RPBE ΔSCF on r2SCAN+rVV10 geometries run on clean W(110) surface, C atom (in CH3O2S; bonded to 3 H and S) of reacted MeSO3H (split into CH3O2S (on W) and OH (on W)), adsorbed at an areal density of 0.88/nm² (remark: its lab check passed, but had no case like this; other products may be lower) finished: carbon 1s electron binding energy below the Fermi level after calibration against a single experimental peak = 285.18 eV
DFT-HSE06 run on GaP, Mg interstitial, Δμ_i = 0 for all elements, relative to the elemental phases (remark: a lower state may be missing; not checked against measurements) finished: defect formation energy at mid-gap = 1.99 eV, most stable charge state with the Fermi level at midgap = 2 e, formation energy E_f of the defect with charge +2 for a Fermi level at the top of the valence band = -0.27 eV, formation energy E_f of the defect with charge 0 for a Fermi level at the top of the valence band = 3.28 eV